| Formula | Case | Theory | Remark | Wave number (harmonic) [cm⁻¹] |
|---|---|---|---|---|
| α-cristobalite SiO2(101) with 4.9 single silanols per nm² | band of the twist of SiH2 bonded to N and O (one mode per cell) at the reacting site after the step O-SiMe3* + SiH2(NEt2)2 → O-SiH2(NEt2)* + SiMe3(NEt2) (earlier: SiMe3(NMe2) binds at O-H and loses NMe2 as HNMe2), 1.6 nm² cell | rev-vdW-DF2 | such values missed their lab check in r2SCAN+rVV10; the product may have lower forms | 740 |